Calculated properties

Y2MgNiO6 in R-3 / DFT-HSE06 / theoretical smallest direct band-gap energy E_g,dir 3.46 eV / theoretical SOC-corrected band gap 2.91 eV
C16H18N4O4 in P-1 / DFT-HSE06 / theoretical smallest direct band-gap energy E_g,dir 3.16 eV / theoretical SOC-corrected band gap 3.12 eV
K2Au2ThTe4 in C2/m / r²SCAN+rVV10 / theoretical smallest direct band-gap energy E_g,dir 0.66 eV / theoretical SOC-corrected band gap 0.62 eV
cesium silver chromium iodide Cs2AgCrI6 in Fm-3m / r²SCAN+U+rVV10 / theoretical smallest direct band-gap energy E_g,dir 0.68 eV / theoretical SOC-corrected band gap 0.48 eV
C2H7N3S in P2_1/c / r²SCAN+rVV10 / theoretical smallest direct band-gap energy E_g,dir 4.13 eV
Li2CrHf2S6 in C2/m / DFT-HSE06 / theoretical smallest direct band-gap energy E_g,dir 1.20 eV / theoretical SOC-corrected band gap 1.20 eV
potassium terbium erbium telluride K2TbErTe4 in P2/m / r²SCAN+rVV10 (remark: 4f levels left out) / theoretical smallest direct band-gap energy E_g,dir 1.55 eV / theoretical SOC-corrected band gap 1.24 eV / theoretical min. direct gap (incl. SOC) 1.24 eV
rubidium potassium lead chloride RbKPb2Cl6 in Amm2 / DFT-HSE06 / theoretical smallest direct band-gap energy E_g,dir 3.29 eV / theoretical SOC-corrected band gap 2.22 eV / theoretical min. direct gap (incl. SOC) 2.24 eV
C14H14CuN8O12 in P-1 / DFT-HSE06 / theoretical smallest direct band-gap energy E_g,dir 3.43 eV
barium magnesium rhodium oxide Ba3MgRh2O9 in P6_3/mmc / DFT-HSE06 / theoretical smallest direct band-gap energy E_g,dir 1.23 eV
Ga1 H1 S1 Si2 in R3m / DFT-HSE06 / theoretical smallest direct band-gap energy E_g,dir 1.85 eV / theoretical SOC-corrected band gap 1.83 eV
C11H11NO5 in P-1 / DFT-HSE06 / theoretical smallest direct band-gap energy E_g,dir 3.83 eV / theoretical SOC-corrected band gap 3.77 eV